Computed values

With DFT-HSE06, we obtain for the In_Al^{0} defect in InGa2Al2N5 [Imm2, no. 44] (30-atom simulation cell, with respect to the elemental phases) a formation enthalpy of 3.62 eV.
With DFT-r2SCAN, we obtain for the v_Mn^{0} defect (site 1 of 2) in Co2Mn3O8 [C2/m, no. 12] (26-atom simulation cell, with respect to the elemental phases) a formation enthalpy of 5.75 eV.